[rVV10] Ta2Sn2S7Se (P3m1), Sb substituting for S (site 1 of 7), 1 in 28: substitution energy = 1.97 eV
[PET-OMat-S (machine-learned potential)] BiScK₂Te₄ (P2/m), substitutional Sn on the Bi site (SnBi), 1/4 substitution: substitution energy = 0.17 eV
[PET-MAD-S 1.6 (machine-learned potential)] Mo₂C (P3̄1m), substitutional Au on the Mo site (AuMo), 1/18 substitution: substitution energy = 2.88 eV
[PET-MAD-S 1.6 (machine-learned potential)] A15 V₃Sb, substitutional Sn on the Sb site (Sn_{Sb}), 1/8 substitution: substitution energy = 0.64 eV
[OFR2] rock-salt ZrC (Fm3̄m), substitutional Mn on the Zr site (MnZr), 1/16 substitution: substitution energy = 3.71 eV
[HSE06 hybrid DFT] GaInP₂ (R3̄m), substitutional Cd on the In site (CdIn), 1/8 substitution (remark: doubtful: it includes the strain energy of another functional's geometry): substitution energy = 0.80 eV
[DFT (PBEsol)] Mg6Pd2Zn (P-3m1), Cd substituting for Mg (next to 3 Mg, 3 Pd and 1 Zn), 1 in 24: substitution energy = 0.00 eV
[SOGGA11] Ta2W2S7Te (P3m1), V substituting for W (next to 3 S and 3 Te), 1 in 8 (remark: doubtful: it includes the strain energy of another functional's geometry): substitution energy = -0.49 eV
[DFT-LDA] chalcopyrite InAgTe₂, substitutional Hf on the In site (HfIn), 1/8 substitution (remark: doubtful: it includes the strain energy of another functional's geometry): substitution energy = 0.44 eV
[PET-OMAD-S (machine-learned potential)] Cu₃AsSe₄ (P4̄3m), substitutional P on the As site (PAs), 1/8 substitution: substitution energy = -0.02 eV
[GAM] Al₅MoTi₂ (P4/mmm), substitutional Nb on the Ti site (NbTi) (site 2 of 2), 1/8 substitution: substitution energy = 0.26 eV
[vdW-DF-cx] SnZnAsSb (Cc), substitutional In on the Sn site (InSn), 1/8 substitution (remark: doubtful: it includes the strain energy of another functional's geometry): substitution energy = 0.13 eV